DFT results

According to r2SCAN ΔSCF on r2SCAN+rVV10 geometries, a Cr atom (bonded to 6 C) of intact adsorbed Cr(CO)6 on bare NiAl(110) (coverage 1.08 per nm²) (remark: its lab check passed, but had no case like this; its calibration, in a metal, may not carry over; at best metastable, as a reacted form is lower; less sure for a transition metal in a compound) has a core-level Cr 2p3/2 binding energy (from the Fermi level, calibrated to one measured line) of 574.94 eV.

According to PBEsol ΔSCF on r2SCAN+rVV10 geometries, a Cr atom (in C4CrO4; bonded to 4 C, and to 3 Ru of the surface) of reacted Cr(CO)6 (split into C4CrO4 (on Ru) and 2 × CO (on Ru)) on bare Ru(0001) (coverage 0.99 per nm²) (remark: its lab check passed, but had no case like this; its calibration, in a metal, may not carry over; other products may be lower; less sure for a transition metal in a compound) has a core-level Cr 2p3/2 binding energy (from the Fermi level, calibrated to one measured line) of 573.71 eV.

At the RPBE ΔSCF on r2SCAN+rVV10 geometries level, a Cr atom (bonded to 2 O and 2 Cl) of gaseous dichlorodioxochromium (CrO2Cl2) (isolated molecule) (remark: its calibration, in a metal, may not carry over; functionals disagree widely; less sure for a transition metal in a compound) shows a core-level Cr 2p3/2 binding energy (from the vacuum level, calibrated to one measured line) of 586.27 eV.